pristine AlN (10-10) facet, I atom (bonded to Si) of intact adsorbed SiH2I2, coverage 1.08 × 10¹⁴ cm⁻² by PBEsol ΔSCF on r2SCAN+rVV10 geometries (remark: its lab check passed, but had no case like this; at best metastable, as a reacted form is lower) → core-level I 3d5/2 binding energy (from the vacuum level of the adsorbate-free surface, calibrated to one measured line) 625.21 eV
adsorbate-free Co(0001), I atom (bonded to C, and to 2 Co of the surface) of intact adsorbed EtI, coverage 1.19 × 10¹⁴ cm⁻² by RPBE ΔSCF on r2SCAN+rVV10 geometries (remark: its lab check passed, but had no case like this; at best metastable, as a reacted form is lower) → core-level I 3d5/2 binding energy (from the Fermi level, calibrated to one measured line) 620.56 eV